{"compound": "monoclinic TaMo3Ge7Si", "space_group": "Pm, monoclinic", "system": "manganese-for-molybdenum substitution (next to 9 Ge), site fraction 1/6", "method": "DFT-r2SCAN", "lattice constant a [Å]": 6.338, "lattice constant b [Å]": 3.436, "lattice constant c [Å]": 8.569, "mean distance from the doped site to its 9 nearest neighbours [Å]": 2.630, "change in volume per atom [%]": -1.317}
{"compound": "CrFe8Ge3", "space_group": "P-1", "system": "middle pair", "method": "DFT-r2SCAN", "density of states within about 0.4 eV of the Fermi level [states/eV per atom]": 0.552, "spin polarisation near the Fermi level [%]": -9.98, "net spin moment of the cell [μB]": 37.61, "largest spin moment on one atom [μB]": 2.504}
{"compound": "Co2FeSi", "space_group": "Fm-3m", "system": "Nb substituting for Fe, 1 in 8", "method": "DFT (LDA)", "density of states within about 0.4 eV of the Fermi level [states/eV per atom]": 1.194, "net spin moment of the cell [μB]": 35.52, "largest spin moment on one atom [μB]": 2.574}
{"compound": "C15 LaCo2", "space_group": "Fd-3m, cubic", "method": "r2SCAN+rVV10", "volume [Å³ per atom]": 16.1}
{"compound": "tetragonal MnPdNi2", "space_group": "P4/mmm, tetragonal", "system": "neutral nickel-site vacancy, 32 atoms per supercell", "method": "DFT-PBEsol", "mean outward shift of the defect site's first shell of neighbours [Å]": -0.010, "largest shift of a host atom [Å]": 0.057}
{"compound": "rhombohedral ordered In0.75Al0.25N", "space_group": "R-3m, rhombohedral", "system": "(11-20)-oriented surface, 6.4 Å slab", "method": "PBEsol+D3", "theoretical band gap [eV]": 0.00}
{"compound": "tetragonal BaIrSnGe", "space_group": "P4/nmm, tetragonal", "system": "(100)-oriented surface, 10.5 Å slab", "method": "DFT-PBEsol", "surface energy [J/m²]": 0.70}
{"compound": "RaCoTeO6", "space_group": "P312", "system": "neutral Cu interstitial, 27-atom cell", "method": "rMGGAC", "density of states within about 0.4 eV of the Fermi level [states/eV per atom]": 0.311, "spin polarisation near the Fermi level [%]": -49.22, "net spin moment of the cell [μB]": 1.987, "largest spin moment on one atom [μB]": 0.534}